{"compound": "Pb2SeTe", "space_group": "I41/amd", "system": "neutral Se-on-Pb antisite, 32-atom cell", "method": "r²SCAN+rVV10", "remark": "doubtful: the moment doesn't fit the electron count, so bands are partly filled on this k-mesh", "total magnetization of the cell [μ_B]": 1, "largest atomic spin magnetic moment [μ_B]": 0.342}
{"compound": "Y2C", "system": "film with its surfaces parallel to the (10-11) planes, about 9 Å thick, with scandium in place of the outermost yttrium", "method": "HSE06", "calculated band-gap energy [eV]": 0.0}
{"compound": "Na9Li6Mg", "space_group": "R3m", "system": "close dopant pair", "method": "PBEsol", "minimum Mg–Mg separation [angstrom]": 3.133}
{"compound": "TaAu5(100) surface", "space_group": "C2/m", "system": "film 6.0 angstroms in thickness", "method": "PBEsol", "calculated band-gap energy [eV]": 0.0}
{"compound": "LaAgZn2(001) surface", "space_group": "Pnma", "system": "film 15.3 angstroms in thickness", "method": "r2SCAN", "average nearest-neighbour interatomic distance [angstrom]": 2.732, "film thickness (nucleus to nucleus) [angstrom]": 13.60, "minimum interatomic distance [angstrom]": 2.557}
{"compound": "ZrRhSn", "space_group": "P-62c", "system": "silver substitutional on rhodium (9-fold site), 1 out of 12", "method": "r²SCAN+SOC", "remark": "doubtful: it includes the strain energy of another functional's geometry", "ΔE_sub [eV]": 2.4}
{"compound": "La2Cu4Ga3Sn", "space_group": "P-4m2", "system": "neutral copper on the gallium site (4-fold site), 30 atoms per supercell", "method": "HSE06", "mean density of states in a window of roughly ±0.4 eV centred on EF [states/eV per atom]": 0.434}
{"compound": "Mg6Pt2Ag", "space_group": "P-3m1", "system": "(10-11) surface, 14.4 Å film", "method": "HSE06", "mean density of states in a window of roughly ±0.2 eV centred on EF [states/eV per atom]": 0.358}
{"compound": "Y4Au3Zn", "space_group": "P4/mmm", "method": "r²SCAN+rVV10", "mean density of states in a window of roughly ±0.4 eV centred on EF [states/eV per atom]": 0.588}
{"compound": "Ti6In2O", "space_group": "P-3m1", "method": "HSE06", "calculated band-gap energy [eV]": 0.0}
{"compound": "TaAt4", "space_group": "C2/m", "method": "HISS", "calculated largest energy gap near the Fermi level [eV]": 0.917, "calculated occupied-unoccupied gap [eV]": 0.917}
{"compound": "Fe", "space_group": "P6/mmm", "method": "PBEsol+SOC", "mean density of states in a window of roughly ±0.2 eV centred on EF [states/eV per atom]": 1.758, "largest atomic spin magnetic moment [μ_B]": 0.007, "observed": "Fe (fcc, Fm-3m): ordered moment = 0.7 μB (for Fe, metastable fcc phase)"}
{"compound": "ScAg2Zn", "space_group": "P4mm", "method": "PBEsol", "remark": "without LO-TO splitting", "highest-frequency Γ mode without LO–TO splitting [cm⁻¹]": 201}
{"compound": "AgGaO2", "space_group": "Pna21", "system": "germanium substitutional on gallium, 1 out of 8", "method": "BEEF-vdW", "calculated largest energy gap near the Fermi level [eV]": 0.366, "calculated occupied-unoccupied gap [eV]": 0.000, "observed": "undoped AgGaO2 (β, cristobalite structure, Pna21): band gap = 2.18 eV"}
{"compound": "Sm2CrMoO8", "space_group": "I-4m2", "method": "PBEsol+SOC", "mean density of states in a window of roughly ±0.4 eV centred on EF [states/eV per atom]": 1.246, "largest atomic spin magnetic moment [μ_B]": 5.241, "largest single-atom μ_orb (magnitude) [μ_B]": 2.216}
{"compound": "Ge3Si2C", "space_group": "I-4m2", "system": "(100) surface, 3.7 Å film, hydrogen-capped", "method": "MACE-MPA-0 (machine-learned potential)", "E_surf with the bulk solid and H2 molecules as reference states [J m-2]": -0.224}
{"compound": "L12 Pt3Ag", "space_group": "Pm-3m", "system": "Ti substituting for Ag, 1 in 8", "method": "HSE06", "ΔE_sub [eV]": -4.3}
{"compound": "Y2Fe3Al(10-10) surface", "space_group": "P63/mmc", "system": "film 8.9 angstroms in thickness", "method": "HSE06", "magnetic moment per atom [μ_B/atom]": 1.3}
{"compound": "NpAu2Si2", "space_group": "I4/mmm", "system": "neutral gold on the silicon site, 25 atoms per supercell", "method": "HSE06", "mean density of states in a window of roughly ±0.4 eV centred on EF [states/eV per atom]": 0.313, "spin polarisation near the Fermi level [%]": 23.66, "total magnetization of the cell [μ_B]": 20.19, "largest atomic spin magnetic moment [μ_B]": 3.785}
{"compound": "Na4Ag2PSb", "space_group": "Amm2", "system": "silicon substitutional on antimony, 1 out of 4", "method": "MACE-MPA-0 (machine-learned potential)", "ΔE_sub [eV]": 1.4}
{"compound": "Pd2TeSeI4", "space_group": "Pm", "method": "r²SCAN+D3(BJ)", "calculated band-gap energy [eV]": 0.0}
{"compound": "Rb2WClBr5", "space_group": "I4mm", "system": "neutral vacancy on the bromine sublattice (site 1 of 2), relative to the pure elements, supercell of 36 atoms", "method": "WC", "remark": "doubtful: it includes the strain energy of another functional's geometry", "energy of formation [eV]": 2.9}
{"compound": "Ag2SiSeTe2", "space_group": "Cm", "system": "aluminum substitutional on silicon, 1 out of 6", "method": "HSE06", "calculated largest energy gap near the Fermi level [eV]": 1.046, "calculated occupied-unoccupied gap [eV]": 0.000}
{"compound": "4H-GaSe", "system": "isolated sheet, 3-layer stack", "method": "r²SCAN+D3(BJ)", "cleavage energy Ecl [J m-2]": 0.3}